DFT results

* vacuum-separated Hf0.5Zr0.5O2 (100) slab containing 6 cation planes and constructed from the nonpolar orthorhombic structure (space group Pbcn), indexed with a = 4.9 Å, b = 5.7 Å, c = 5.2 Å, alternating Hf/Zr planes, -1.5% in-plane biaxial strain, unpassivated: r²SCAN+rVV10 (remark: not checked against measurements; it may have no barrier to the lower form; only metastable; the k-mesh can miss a band edge) electron affinity (from the bulk band edge, face with the higher vacuum level) 3.09 eV, electron affinity (from the bulk band edge, face with the lower vacuum level) 2.65 eV
* vacuum-separated ZrO2 (100) slab containing 6 cation planes and constructed from the antipolar orthorhombic structure (space group Pbca), indexed with a = 10.1 Å, b = 5.3 Å, c = 5.1 Å, coverage of 2 HCl per 27 Å² on each surface: r²SCAN+rVV10 (remark: not checked against measurements; sensitive to the arrangement of H; the k-mesh can miss a band edge) electron affinity (from the bulk band edge, mean of both faces) 4.50 eV
* freestanding (100) film of orthorhombic TiO2 (brookite, space group Pbca) with a thickness of 6 cation layers, indexed with a = 9.2 Å, b = 5.4 Å, c = 5.1 Å, coverage of 4 H2O per 28 Å² on each surface: one-shot HSE06 on r²SCAN+rVV10 orbitals and geometries (remark: not checked against measurements; some molecules are loosely bound and turn easily; sensitive to the arrangement of H; one-shot gaps come out too wide in this compound; the k-mesh can miss a band edge) electron affinity (from the bulk band edge, mean of both faces) 3.08 eV
* vacuum-separated HfO2 (100) slab containing 6 cation planes and constructed from the antipolar orthorhombic structure (space group Pbca), indexed with a = 10.0 Å, b = 5.2 Å, c = 5.0 Å, coverage of 1 HCl per 26 Å² on each surface: HSE06 on r²SCAN+rVV10 geometries (remark: not checked against measurements; sensitive to the arrangement of H; the k-mesh can miss a band edge) electron affinity (from the bulk band edge, mean of both faces) 3.36 eV
* free-standing (0001) film of 10 cation layers cut from layered hexagonal (P63/mmc) GaN, Miller indices referred to a 3.3 × 3.3 × 4.7 Å cell, clean surface: one-shot HSE06 on r²SCAN+rVV10 orbitals and geometries (remark: not checked against measurements; the k-mesh can miss a band edge) electron affinity (from the bulk band edge, mean of both faces) 2.84 eV
* free-standing rutile (P42/mnm) GeO2(110) slab with 3 cation layers, clean surface: one-shot HSE06 on r²SCAN+rVV10 orbitals and geometries (remark: not checked against measurements; the k-mesh can miss a band edge) electron affinity (from the bulk band edge, mean of both faces) 5.71 eV
* a free-standing (110) film of 4 cation layers cut from rutile (P42/mnm) SnO2, 2×1 cell, with 2 × (O replaced by NH) on each face per 43 Å² cell: one-shot HSE06 on r²SCAN+rVV10 orbitals and geometries (remark: not checked against measurements; sensitive to the arrangement of H; a one-shot gap may be too wide; the k-mesh can miss a band edge) electron affinity (mean of both faces) 4.36 eV, computed band gap (counting any surface states) 2.32 eV